DFT results

bilayer of α-In2Se3-type In2Te3 (fourfold side down) in AbBcA BcCaB stacking, stacking listed bottom to top, anions in uppercase by r²SCAN+rVV10 (remark: not checked against measurements; rough, as the gap is nearly or fully closed; a layer's own planes slip at some shifts, so it may keep its form only by symmetry) => dipole potential step (upper vacuum relative to lower vacuum) -1864.8 mV, electron transfer between the layers (positive when the upper layer gains electrons) -3.13 ×10¹² cm⁻²
single GaSe-type InS layer on a single SnSe2 layer in antiparallel orientation and AbC AccA registry, registry given bottom first, anions in caps, strained to a shared lattice constant a by optB86b-vdW (remark: not checked against measurements) => dipole potential step (upper vacuum relative to lower vacuum) 12.3 mV, rigid-layer shear mode frequency 14.5 1/cm, LB mode frequency (rigid-layer approximation) 27.0 1/cm
antiparallel bilayer of H-WTe2 on ZrS2 in AbC CbC stacking, registry given bottom first, anions in caps, strained to a shared lattice constant a by rev-vdW-DF2 (remark: not checked against measurements; rough, as the gap is nearly or fully closed) => dipole potential step (upper vacuum relative to lower vacuum) 622.5 mV
PtS2-supported PtSSe layer (Se-Pt-S upward) in AbC AcB registry, registry given bottom first, anions in caps, strained to a shared lattice constant a by HSE06-D3(BJ) on r²SCAN+rVV10 geometries (remark: not checked against measurements) => dipole potential step (upper vacuum relative to lower vacuum) -574.8 mV
bilayer of GaSe-type GaInS2 (S-Ga-In-S from the bottom) on SnS2 in AbC CaaC stacking, registry given bottom first, anions in caps, strained to a shared lattice constant a by HSE06-D3(BJ) on r²SCAN+rVV10 geometries (remark: not checked against measurements) => dipole potential step (upper vacuum relative to lower vacuum) -444.1 mV
ZrSe2 with a parallel MgBr2 layer on top in AbC CaB stacking, registry given bottom first, anions in caps, strained to a shared lattice constant a by optB86b-vdW (remark: not checked against measurements) => dipole potential step (upper vacuum relative to lower vacuum) 135.6 mV
bilayer of α-In2Se3-type Al2Se3 (fourfold side down) in AbBcA AcCbA stacking, stacking listed bottom to top, anions in uppercase by optB86b-vdW (remark: not checked against measurements; rough, as the gap is nearly or fully closed) => dipole potential step (upper vacuum relative to lower vacuum) -3317.6 mV
MgCl2 on HfS2 in antiparallel AbC CbA stacking, registry given bottom first, anions in caps, strained to a shared lattice constant a by HSE06-D3(BJ) on r²SCAN+rVV10 geometries (remark: not checked against measurements) => dipole potential step (upper vacuum relative to lower vacuum) 64.3 mV